Computed values

orthorhombic perovskite SrPbO₃(100) surface | r2SCAN+rVV10 | surface energy σ: 1.21 J/m2
Hf5Hg3 in I4/mcm, (411) surface | r2SCAN | surface energy σ: 1.65 J/m2
V(SH)S(001) surface in P2₁/m | r2SCAN | surface energy σ: 0.08 J/m2
TlCuTe(100) surface in P4/nmm | r2SCAN+rVV10 (remark: perhaps lowered by a distortion) | surface energy σ: 0.26 J/m2
Mg₁₅HgTe₈S₈(201) surface in C2 | r2SCAN | surface energy σ: 0.48 J/m2
Cr₃C₂(131) surface in Cmcm | r2SCAN | surface energy σ: 2.30 J/m2
NbPd₆Au₅(021) surface in Cmmm | RPBE | surface energy σ: 1.06 J/m2
MnCo₅Al₄(105) surface in P4/mmm | r2SCAN | surface energy σ: 2.37 J/m2
CdS(112̄2) surface in P6₃mc | r2SCAN+rVV10 | surface energy σ: 0.65 J/m2
Bi2Os2O7 in Fd-3m, (110) surface | r2SCAN | surface energy σ: 0.94 J/m2
MnGa₇(BF₄)₈(001) surface in P1 | r2SCAN (remark: perhaps lowered by a distortion) | surface energy σ: 0.13 J/m2
MgNb4O10 in P1, (1-11) surface | r2SCAN (remark: may be polar) | surface energy σ: 1.21 J/m2
Cs₂GeTe₃O₁₂(101̄4) surface in R3̄m | r2SCAN | surface energy σ: 1.06 J/m2
Ga₃(BN₄O₁₂)(NO₂)₄(NO₃)₁₂(110) surface in I4̄ | r2SCAN+rVV10 (remark: may be polar) | surface energy σ: 0.34 J/m2
Sn₇WO₁₆(110) surface in Immm | PBEsol | surface energy σ: 1.00 J/m2
CaMgPt2P2 in P-3m1, (11-1) surface | r2SCAN | surface energy σ: 0.88 J/m2
In₃Al₈Sb₁₂As(100) surface in P1 | r2SCAN (remark: may be polar) | surface energy σ: 0.57 J/m2
Ga₁₅AlTe₈Se₃₂(310) surface in I4̄ | r2SCAN | surface energy σ: 0.28 J/m2
FeCo6Al5 in Cmmm, (112) surface | RPBE | surface energy σ: 2.23 J/m2
Sc4Se5S in C2/m, (001) surface | r2SCAN+rVV10 | surface energy σ: 0.56 J/m2
Na₃NbO₄(110) surface in C2/m | r2SCAN+rVV10 | surface energy σ: 0.94 J/m2
AuSiP(011̄5) surface in R3m | r2SCAN+rVV10 (remark: may be polar) | surface energy σ: 1.09 J/m2
Ta₆Zn₇(101̄4) surface in R3̄m | r2SCAN | surface energy σ: 2.45 J/m2
Sm₂Ir₂Cd(112) surface in Immm | r2SCAN | surface energy σ: 1.14 J/m2